Simulation summary

Calculations on rhombohedral BiLiO6Sc2 (R3) (-2.25% biaxial strain in the (0001) plane, other dimensions held) with BEEF-vdW yield a mean electron effective mass of 0.78 electron masses.
With DFT (LDA), we obtain for K4CdAs2 (R-3m) a mean electron effective mass of 0.23 electron masses.
With DFT (r2SCAN), we obtain for monoclinic AlCl4Hg2Tl (Cm) a mean electron effective mass of 0.76 electron masses.
With hybrid DFT (HSE06), we obtain for rhombohedral HfIn2MgO6 (R-3) (-1.5% uniaxial strain along [1-100]) a mean electron effective mass of 0.36 electron masses.
Calculations on tetragonal Li10P2Se12Si (P4_2mc) (+1% uniaxial strain along [100], other dimensions held) with DFT (r2SCAN) yield a mean electron effective mass of 0.49 electron masses.
Calculations on orthorhombic Ag2F5OP (Imm2) (on the lattice of Ag2AsOF5) with SOGGA yield a mean electron effective mass of 0.58 electron masses.
With DFT (r2SCAN), we obtain for tetragonal Pb4Se3SnTe2 (I4mm) a mean electron effective mass of 0.30 electron masses.
Calculations on monoclinic HfO2 (P21/c) (+4.5% shear strain between [010] and [001]) with LMBJ yield a mean electron effective mass of 1.59 electron masses.